First-principles data

Q: What does r²SCAN+rVV10 give for a freestanding (110)-oriented rutile SnO2 (P42/mnm) film 5 cation layers thick (bare) (remark: not checked against measurements)?
A: The longitudinal surface stress along the 3.20 Å edge of the surface cell (negative if compressive) is 2.82 N/m, the in-plane surface stress normal to the 3.20 Å lattice vector (positive = tensile) is -1.33 N/m and the absolute value of the shear surface stress τxy with x parallel to the 3.20 Å lattice vector is 0.00 N/m.